{"formula": "Y₄InSnC₂", "sg": "P6̄m2", "case": "(112̄0) slab, t_film = 5.4 Å", "xc": "r2SCAN", "work function [eV]": 2.9}